HfNb2VC4 in I4/mmm by PBEsol -> elastic stiffness c33 670.6 GPa, elastic stiffness c44 170.3 GPa, isotropic Poisson ratio (VRH) 0.218, polycrystalline longitudinal sound velocity 8.024 km s⁻¹, vt (polycrystal) 4.820 km s⁻¹, Debye temperature from elastic constants 718.0 K
NbMo3Se6Te2 in P1, Cl substituting for Se (site 1 of 6), 1 in 12 by r²SCAN+D3(BJ)-ATM (remark: doubtful: it includes the strain energy of another functional's geometry) -> substitutional energy 0.46 eV
orthorhombic SrMgZn2F8 in Cmmm, (010)-oriented surface, 10.6 Å thin film by r2SCAN -> VBM depth below vacuum 7.66 eV
Ga4AlP4Sb in Cm, (010) surface, 7.9 Å film by HSE06 -> VBM depth below vacuum 5.67 eV
tetragonal RuRh2Pt in I4/mmm, substitutional Zn impurity at the Pt site, 20% Zn doping by r2SCAN -> length of lattice vector a 3.817 Å, length of lattice vector c 7.648 Å, mean distance between the dopant and its 12 nearest neighbours 2.683 Å, change in cell volume per atom -0.646 %
Cu3Si in Pm-3m, (111) surface, 8.3 Å film by HSE03 (remark: doubtful: it includes the strain energy of another functional's geometry) -> surface energy 1.07 J/m²
RaZnPF in P4/nmm by PBEsol -> ΔHf -1.83 eV/atom
orthorhombic LaY3In2 in Pmc2_1, (110)-oriented surface, 14.0 Å thin film by HSE06 -> calculated Eg 0.00 eV
tetragonal TiPd2 in I4/mmm, substitutional Ta impurity at the Pd site, sublattice concentration 1/18 by PBEsol -> mean density of states in a window of roughly ±0.4 eV centred on EF 0.736 states/eV per atom
tetragonal Ta3B2 in P4/mbm, (101)-oriented surface, 5.8 Å thin film by HSE12s (remark: doubtful: it includes the strain energy of another functional's geometry) -> surface energy 4.04 J/m²
cubic TaRhCuGa in F-43m, (110)-oriented surface, 4.3 Å thin film by PBEsol -> calculated Eg 0.00 eV
monoclinic SrBiO3 in C2/c, substitutional Te impurity at the Bi site (site 2 of 2), sublattice concentration 1/8 by r2SCAN (remark: doubtful) -> substitutional energy -0.89 eV
tetragonal Sr2FeO3F in I4mm, substitutional Mg impurity at the Fe site, sublattice concentration 1/4 by PBEsol -> net magnetic moment of the simulation cell (spin only) 4 μ_B, highest spin moment of any atom 3.286 μ_B
orthorhombic CsRbPdSe2 in Imm2, (100)-oriented surface, 15.3 Å thin film by HISS (remark: doubtful: it includes the strain energy of another functional's geometry) -> surface energy 0.63 J/m²
orthorhombic MgScNi in Cmcm, (001)-oriented surface, 5.7 Å thin film by mBEEF (remark: doubtful: it includes the strain energy of another functional's geometry) -> surface energy 1.31 J/m²
CoCrFeO4 in Imma by BEEF-vdW (remark: not the ground state) -> mean density of states in a window of roughly ±0.4 eV centred on EF 0.908 states/eV per atom, spin polarization P close to the Fermi level -21.01 %, highest spin moment of any atom 3.733 μ_B
orthorhombic LaZnAl in Pnma by HSE06 (remark: doubtful: it includes the strain energy of another functional's geometry) -> ΔHf -0.50 eV/atom
trigonal ordered VSe0.25S1.75 in P3m1 by PBEsol+DMFT -> largest persistent d-electron local moment in the paramagnet 0.511 μ_B, largest equal-time local magnetic moment of any d shell 1.859 μ_B, mass enhancement m*/m 1.465
RuCu2O5 in C2/m, neutral Ru-on-Cu antisite (4-fold site), 32-atom cell, from the pure elements by r²SCAN+D3(BJ) -> formation energy -0.65 eV
orthorhombic Fe2Pt3Al in Cmmm by EAM (force field) (remark: without LO-TO splitting) -> maximum zone-center phonon frequency (no LO-TO splitting) 288 cm⁻¹
orthorhombic NbW3Mo2 in Imma, (110)-oriented surface, 8.1 Å thin film by MS0 (remark: doubtful: it includes the strain energy of another functional's geometry) -> surface energy 3.66 J/m²
orthorhombic AgInTiS3 in Cmcm, (010)-oriented surface, 22.7 Å thin film by HSE06 -> calculated Eg 0.32 eV
trigonal Bi5SbTe9 in P3m1, substitutional Sn impurity at the Bi site (site 4 of 5), sublattice concentration 1/15 by r²SCAN-L (remark: doubtful: it includes the strain energy of another functional's geometry) -> substitutional energy 0.38 eV
NiAs-type PtSn in P6_3/mmc by HSE06 -> mean density of states in a window of roughly ±0.4 eV centred on EF 0.314 states/eV per atom